Relaxed structures from a DFT study of a Si vacancy near the interface of Al2O3 on Si(001)

They can include metastable forms and reference structures, such as a clean host or a free molecule. Learned potentials proposed many of the starting structures, and made any amorphous part.

A periodic cell (Al108H8O186Si207, charge -2), relaxed in HSE06:
509
Lattice="10.8885 10.8885 0 -10.8885 10.8885 0 0.0498 0.3116 31.9149" pbc="T T T"
O 1.41 4.214 0.068
O -6.879 7.096 0.147
O 4.005 7.089 0.093
Si 0.212 5.278 0.546
Si -4.876 10.487 0.511
Si -2.43 13.517 0.532
Si 0.189 16.173 0.53
Si 5.055 5.913 0.563
Si -5.779 5.951 0.567
Si 6.042 10.254 0.55
Si 8.351 13.422 0.566
Si 2.595 14.132 0.602
Si -0.239 0.376 0.701
Si 2.51 3.156 0.739
Si 3.022 8.24 0.712
Si -3.153 8.821 0.667
Si -0.173 11.338 0.65
Si -7.87 8.257 0.758
Si 7.683 8.474 0.884
Si 1.358 6.961 1.807
Si 6.878 12.137 1.84
Si -3.988 12.319 1.816
Si 1.358 17.825 1.829
Si -1.353 4.147 1.883
Si -4.083 7.021 1.851
Si 9.462 9.599 1.93
Si -1.392 9.752 1.902
Si 1.431 12.511 1.899
Si -1.395 15.163 1.899
Si 1.38 1.513 1.981
Si 4.059 4.333 1.982
Si 4.289 9.639 2.019
Si -6.58 9.707 1.997
Si 4.092 15.253 1.982
Si -4.191 17.553 2.135
Si 5.513 13.698 3.117
Si -5.207 13.948 3.14
Si -2.692 5.609 3.159
Si 0.028 8.345 3.168
Si 2.842 11.085 3.175
Si 0.002 13.822 3.228
Si -0.083 19.048 3.248
Si -0.013 2.854 3.338
Si 2.696 5.684 3.319
Si -8.035 11.07 3.254
Si -2.676 11.109 3.341
Si 2.704 16.555 3.331
Si 5.486 8.236 3.413
Si -5.342 8.314 3.381
Si 8.211 10.983 3.377
Si -3.694 15.787 4.136
Si -4.044 4.218 4.515
Si -9.499 9.629 4.535
Si 1.398 9.747 4.518
Si -6.642 12.536 4.534
Si 1.376 4.263 4.635
Si -1.334 6.983 4.551
Si 4.149 12.433 4.582
Si -1.32 12.512 4.644
Si 1.355 15.155 4.637
Si -1.573 17.594 4.588
Si -1.33 1.491 4.693
Si -6.775 6.987 4.668
Si 4.04 7.004 4.727
Si 6.872 9.605 4.724
Si -3.992 9.705 4.688
Si 5.593 5.651 5.839
Si -2.69 14.063 5.776
Si 2.817 2.915 5.93
Si -5.388 5.578 5.932
Si 0.051 11.094 5.924
Si 2.768 13.79 5.943
Si -2.702 2.904 5.967
Si 0.019 5.64 5.962
Si -2.638 8.328 5.993
Si -8.12 8.375 5.982
Si 2.697 8.41 5.984
Si -10.792 11.019 5.958
Si -5.371 11.136 5.957
Si 5.491 11.056 5.973
Si 0.022 16.548 5.984
Si -2.61 19.164 6.027
Si 4.215 4.294 7.228
Si -3.98 12.577 7.209
Si 1.45 1.532 7.291
Si -1.331 4.269 7.32
Si -4.03 6.953 7.308
Si 1.381 7.012 7.33
Si 6.84 6.981 7.344
Si -6.742 9.749 7.309
Si -1.273 9.725 7.306
Si 4.106 9.72 7.34
Si 9.62 9.694 7.334
Si 1.416 12.422 7.314
Si 6.844 12.426 7.34
Si 4.135 15.139 7.305
Si -1.308 15.168 7.33
Si 1.419 17.89 7.33
Si 2.826 5.636 8.612
Si -2.647 11.139 8.602
Si -5.377 13.829 8.639
Si 0.059 2.89 8.65
Si -2.672 5.622 8.696
Si -5.386 8.353 8.654
Si 0.046 8.373 8.698
Si 5.485 8.351 8.69
Si -8.109 11.069 8.689
Si 2.756 11.069 8.701
Si 8.251 11.066 8.675
Si 0.043 13.784 8.676
Si 5.481 13.799 8.684
Si -2.668 16.519 8.694
Si 2.795 16.514 8.668
Si 0.074 19.246 8.704
Si -4.031 4.259 10.046
Si 1.444 4.271 9.971
Si -6.73 6.98 10.04
Si -1.317 7.019 10.032
Si 4.143 6.975 10.049
Si -3.994 9.739 9.972
Si 6.881 9.706 10.028
Si -6.731 12.449 9.99
Si 4.126 12.432 10.029
Si -4.024 15.157 10.041
Si 1.419 15.151 10.014
Si -1.309 17.903 10.037
Si -1.296 1.542 10.06
Si -9.469 9.712 10.072
Si 1.402 9.709 10.08
Si -1.305 12.427 10.062
Si 2.772 2.887 11.349
Si 0.075 5.645 11.327
Si -5.346 11.105 11.329
Si -2.691 2.893 11.417
Si -5.338 5.646 11.421
Si 5.548 5.643 11.421
Si -8.105 8.328 11.401
Si 2.772 8.325 11.406
Si -2.669 8.375 11.403
Si 8.228 8.354 11.427
Si 5.536 11.101 11.353
Si -2.699 13.781 11.415
Si 2.756 13.773 11.381
Si 0.06 16.533 11.353
Si 0.049 0.173 11.453
Si 0.036 11.06 11.46
Si -6.678 9.721 12.644
Si -1.319 4.325 12.673
Si 4.199 9.716 12.657
Si -6.71 15.098 12.675
Si 4.178 15.102 12.681
Si -1.334 15.208 12.685
Si 1.428 1.555 12.779
Si -3.969 7.005 12.823
Si 1.395 6.959 12.762
Si -1.354 9.712 12.834
Si 9.541 9.716 12.833
Si -4.043 12.406 12.812
Si 1.413 12.437 12.799
Si 6.847 12.41 12.817
Si -3.972 17.882 12.837
Si 1.4 17.853 12.761
Si -0.029 2.97 14.035
Si 2.836 5.544 13.994
Si -8.008 11.023 14.034
Si 2.875 11.021 14.048
Si -0.042 13.858 14.046
Si 2.836 16.438 13.997
Si 0.002 8.299 14.147
Si -5.348 8.449 14.085
Si 5.54 8.448 14.091
Si 0.008 19.193 14.147
Si -2.587 5.604 14.195
Si -5.422 13.783 14.154
Si 5.469 13.788 14.157
Si -2.596 16.484 14.21
Si -2.729 11.066 14.256
Si 8.165 11.068 14.256
Si 4.171 6.988 15.25
Si 1.458 4.21 15.348
Si -6.715 6.99 15.251
Si -9.417 9.692 15.337
Si 1.463 9.687 15.343
Si 1.451 15.103 15.346
Si -1.372 1.681 15.501
Si -4.02 4.223 15.513
Si -6.773 12.39 15.542
Si 4.114 12.398 15.547
Si -1.383 12.566 15.508
Si -4.033 15.107 15.523
Si -1.272 6.965 15.665
Si -4.105 9.71 15.696
Si 6.785 9.716 15.697
Si -1.273 17.856 15.662
Si 0.485 0.62 16.377
Si 0.48 11.509 16.376
Si 2.168 2.303 16.554
Si -5.168 5.922 16.629
Si 5.716 5.927 16.637
Si 2.688 8.146 16.606
Si 2.16 13.199 16.553
Si 2.694 19.042 16.607
Si 0.532 5.818 16.747
Si 0.532 16.716 16.747
Si -2.899 8.126 17.009
Si 7.992 8.13 17.008
Si -2.925 13.626 17.044
Si 7.979 13.635 17.039
O 1.58 7.033 17.132
Si -5.285 11.337 17.08
Si 5.612 11.353 17.08
O 1.582 17.93 17.125
O -4.022 6.94 17.262
O -4.025 17.835 17.27
O -3.919 12.286 17.503
O 6.985 12.295 17.501
H 0.175 0.322 17.805
H 4.946 5.373 17.767
O -7.297 8.719 17.809
O 3.59 8.715 17.804
H 0.172 11.219 17.808
H 4.957 16.243 17.758
O 2.176 2.363 18.219
O 0.453 5.056 18.198
O 2.149 13.264 18.216
O 0.451 15.957 18.198
O -2.365 8.765 18.385
O 8.539 8.773 18.377
O -2.578 3.352 18.474
O -2.597 14.23 18.48
O -5.685 11.27 18.718
O 5.209 11.293 18.716
Al 1.058 3.626 19.247
O -9.416 10.035 19.298
O 1.466 10.039 19.295
Al -9.277 11.741 19.28
Al 1.594 11.749 19.273
Al 1.025 14.523 19.253
Al -3.869 11.771 19.404
Al 7.034 11.782 19.407
Al -7.159 8.252 19.462
Al 3.718 8.262 19.46
O 2.49 4.661 19.624
O -5.463 7.591 19.634
O -2.115 11.484 19.601
O 8.789 11.493 19.612
O 0.347 2.047 19.686
O 5.41 7.588 19.653
O 0.327 12.938 19.692
O 2.457 15.545 19.657
Al 1.147 6.041 19.76
O -5.489 15.581 19.837
O 5.35 15.593 19.844
Al 1.142 16.934 19.773
O -2.99 5.594 19.881
Al -2.256 9.623 19.933
Al 8.65 9.62 19.931
O -2.974 16.48 19.879
O 2.23 7.474 19.996
O 2.238 18.359 20.003
Al -4.656 6.124 20.087
O -0.214 7.194 20.101
Al -4.633 17.023 20.085
O -0.204 18.097 20.114
Al -3.221 3.758 20.158
Al -3.248 14.646 20.159
O -3.99 10.154 20.308
O 6.915 10.155 20.287
O -4.311 13.174 20.319
O 6.589 13.193 20.312
Al 0.837 8.776 20.356
Al -6.441 11.096 20.409
Al 4.437 11.129 20.399
Al 0.851 19.669 20.373
O -7.988 11.939 20.498
O 2.888 11.964 20.484
Al -1.044 1.58 20.641
Al 3.898 4.411 20.598
O 0.252 4.669 20.561
Al -1.071 12.469 20.635
Al 3.868 15.306 20.628
O 0.2 15.575 20.554
Al -1.779 6.613 20.722
O -6.605 9.402 20.686
O 4.28 9.431 20.662
Al -1.759 17.483 20.726
O -0.741 9.605 20.813
O -0.728 20.506 20.826
Al -4.869 8.709 20.975
Al 6.01 8.741 20.953
O -2.83 8.088 21.094
O -2.809 18.972 21.082
O -1.803 3.114 21.172
O -1.83 13.991 21.174
O -6.755 13.902 21.647
O 4.121 13.904 21.667
O -4.785 6.584 21.826
O 6.13 6.56 21.827
O -5.655 11.603 21.924
O 5.249 11.616 21.904
O 3.415 5.475 22.027
O -0.308 11.79 22.048
Al 2.76 12.804 22.048
O -0.264 0.909 22.051
Al -0.442 4.408 22.147
O 1.353 9.175 22.113
Al -8.088 12.78 22.061
Al -5.035 13.369 22.079
Al 5.854 13.386 22.086
O -3.958 14.918 22.075
O 6.941 14.93 22.061
O 3.398 16.373 22.055
O 1.37 20.081 22.135
O -1.796 5.67 22.245
Al -0.423 15.292 22.166
O -1.799 16.547 22.255
O 1.521 3.108 22.367
O 1.496 14.034 22.354
Al -0.271 10.006 22.524
Al -0.259 20.903 22.538
O -4.684 9.121 22.743
O 6.205 9.129 22.714
Al 4.67 6.435 22.776
Al 4.652 17.333 22.796
Al -2.702 8.416 22.906
Al 8.207 8.416 22.886
Al -4.227 10.913 22.919
Al 6.672 10.918 22.902
O -3.524 12.538 22.921
O 7.381 12.539 22.899
Al -2.557 3.106 22.983
Al 2.178 4.621 22.988
Al -2.562 13.991 22.982
Al 2.179 15.512 23.037
Al -3.68 5.551 23.129
O 0.724 5.581 23.052
Al -3.658 16.44 23.12
O 0.726 16.479 23.074
O 3.983 7.938 23.235
O -0.91 8.272 23.188
O -2.549 10.19 23.249
O 8.347 10.189 23.247
O -0.893 19.167 23.196
O -6.912 7.948 23.278
O -8.722 11.775 23.343
O 2.104 11.765 23.286
Al 2.419 8.721 23.394
Al -8.466 8.752 23.433
Al 0.423 1.773 23.532
O -0.812 3.143 23.451
Al 0.393 12.64 23.535
O -0.822 14.023 23.455
Al 0.002 6.956 23.947
O -3.252 7.129 23.986
O -5.593 13.593 23.987
O 5.353 13.633 24.003
O -5.402 16.428 24.019
O 5.486 16.43 24.018
Al 0.015 17.857 23.977
O -3.244 18.026 23.968
O -0.17 10.792 24.244
O -2.926 4.329 24.319
Al -5.917 9.161 24.295
Al 4.967 9.172 24.255
O -2.92 15.22 24.331
O -0.169 21.705 24.257
O 2.989 4.098 24.438
O -5.149 10.805 24.513
O 5.747 10.81 24.483
O 3.007 14.945 24.454
O 1.461 7.802 24.567
O 1.467 18.715 24.601
O 3.196 9.743 24.654
O -7.674 9.763 24.707
Al -6.141 15.062 24.725
Al -1.781 10.462 24.842
Al 9.105 10.471 24.846
Al 4.753 15.079 24.779
Al 2.148 11.291 25.048
Al -8.725 11.31 25.103
Al -5.797 12.289 25.114
Al 5.095 12.296 25.084
O 1.055 2.027 25.313
O 1.029 12.886 25.305
O -0.634 6.112 25.357
O -0.631 17.02 25.378
Al -2.026 5.042 25.613
O 5.678 8.278 25.63
O 3.45 12.389 25.564
Al -2.016 15.953 25.619
Al -3.521 7.66 25.685
Al 7.372 7.675 25.654
O -5.224 8.252 25.672
O -2.368 9.03 25.692
O 8.534 9.034 25.703
O -7.429 12.442 25.714
Al 2.329 3.133 25.871
Al 2.315 13.979 25.896
Al 1.975 8.392 26.201
O -2.354 11.475 26.186
O 8.511 11.476 26.192
Al 1.972 19.261 26.25
O 1.445 10.171 26.42
O -3.183 16.981 26.449
O -3.172 6.073 26.467
O -9.442 10.182 26.451
O -6.407 15.199 26.499
O 4.509 15.266 26.549
O 1.81 15.754 26.507
O 1.854 4.877 26.569
O -5.005 12.886 26.59
O 5.839 12.868 26.6
O -1.024 4.194 26.825
O 3.452 7.412 26.763
Al 0.278 5.699 26.917
O -1.018 15.139 26.872
O 3.418 18.241 26.855
Al 0.303 16.568 26.955
Al 3.394 5.679 27.086
O 0.777 7.472 27.168
Al -3.522 12.244 27.207
Al 7.327 12.236 27.211
Al 3.28 16.475 27.185
O 0.747 18.373 27.193
Al -5.761 8.05 27.445
Al 5.17 8.108 27.417
Al -2.665 9.734 27.361
Al 8.207 9.742 27.364
O 7.205 8.277 27.646
O 2.875 13.64 27.619
O -3.63 8.26 27.665
Al 0.435 10.843 27.738
Al -6.165 13.728 27.7
Al 4.716 13.737 27.73
O -8.151 13.754 27.75
Al -10.478 10.83 27.76
O -0.946 9.707 27.925
O -0.967 20.597 27.949
Al -1.22 2.954 28.018
Al -1.192 13.864 28.023
Al -3.278 6.571 28.196
O -3.832 10.865 28.23
O 7.05 10.861 28.245
O -2.907 13.526 28.193
O 7.956 13.516 28.192
Al -3.315 17.472 28.172
O -0.275 1.493 28.345
O -5.227 6.537 28.333
O 5.627 6.527 28.266
O -0.291 12.378 28.342
O -6.198 9.4 28.391
O 4.679 9.419 28.384
Al -0.249 8.119 28.466
Al -0.281 19.002 28.492
O -1.458 6.881 28.564
O -1.534 17.818 28.585
O 0.507 5.194 28.683
O -6.462 12.216 28.786
O 0.527 16.234 28.787
Al 1.901 4.168 28.877
O 3.311 5.252 28.861
O -9.093 10.925 28.949
O 1.821 10.98 28.911
O 4.466 12.231 28.916
Al 2.72 12.489 28.927
Al -8.188 12.41 28.968
O -5.297 14.65 28.975
O 5.611 14.664 28.992
O 3.269 16.118 29.009
Al -5.431 10.726 29.137
Al 5.454 10.718 29.179
O -2.913 5.199 29.303
O -2.954 16.094 29.274
Al 4.995 5.39 29.447
Al -3.614 14.508 29.541
Al 5.002 16.271 29.471
Al -1.074 5.393 29.633
Al 7.289 14.507 29.552
Al -1.135 16.329 29.624
O -0.983 3.485 29.702
O -0.924 14.423 29.681
Al 1.761 15.413 29.725
O 0.629 8.605 29.808
O 1.64 2.671 29.9
O 1.648 13.592 29.897
O 0.569 19.47 29.86
Al -0.041 2.046 30.204
Al -0.03 12.921 30.158
Al 1.456 9.953 30.341
Al -9.494 9.928 30.392
O -5.179 10.917 30.849
O 5.816 10.736 30.884
O -10.509 11.291 31.05
O 0.432 11.29 31.019
O -3.301 14.059 31.146
O -5.373 16.457 31.057
O 5.534 16.46 31.079
O -0.595 6.004 31.175
H -2.68 8.749 31.201
O 7.531 14.027 31.172
O -0.605 16.922 31.159
H -2.734 19.243 31.43
O -8.293 9.596 31.527
O 2.635 9.613 31.499
H 3.517 13.833 31.478
H -7.512 13.733 31.575
O 1.639 15.567 31.607
O -1.091 12.83 31.804
O -1.121 1.942 31.901
